First-principles data

Compound & Case & Theory & Remark & Result \\
\hline
gas-phase SiF₄ + Al(CH₃)₃ ligand-exchange product complex before dissociation into SiF₃CH₃ and Al(CH₃)₂F & S = 0 & ωB97X-D3(BJ) & - & scissile Si–F bond distance 2.91 Å; Si-F MBO (bond broken on reaction) 0.05; scissile Al–C bond distance 3.89 Å; Al-C MBO (bond broken on reaction) 0.00; separation of the silicon and carbon atoms between which the reaction forms a bond 1.82 Å; MBO(Si–C) for the bond formed during the reaction 1.20 \\
Ir(111) slab with a p(2×2) array of O adatoms in threefold fcc positions (¼ monolayer) & surface O atom (bonded to Ir, and to Si of the adsorbate; 0.8 Å above the adsorbate-free surface's top heavy atom) beside reacted SiCl4 (split into Cl3Si (on Ir and O) and Cl (on Ir)), θ = 0.98 nm⁻² & r2SCAN ΔSCF on r2SCAN+rVV10 geometries & its lab check passed, but had no case like this; other products may be lower & O 1s BE (vs. EF, one-point calibration to experiment) 529.86 eV \\
reaction Al(CH3)* → Al* + CH3* on Al/Sc-terminated Al3Sc(111) precovered with 9.5 C per nm² & slab cell with a surface area of 1.16 nm² & rev-vdW-DF2 & the layer has a lower arrangement that the search missed; the barrier may be far too high, as the path may not begin at the reactant's lowest pose; the surface itself rearranges; may include a further rebuilding of the surface & length of the breaking Al-C bond in the transition state 2.55 Å; ν_imag of the transition state (magnitude, slab frozen) 90 1/cm; ZPVE correction to the forward barrier height -0.03 eV \\
reaction RhO(EtCp)* → RhO* + (EtCp)* on Rh(111) & - & optB88-vdW//rev-vdW-DF2 & this method puts whole depositions too far uphill & surface reaction energy ΔE, each adsorbate in its own cell 0.28 eV \\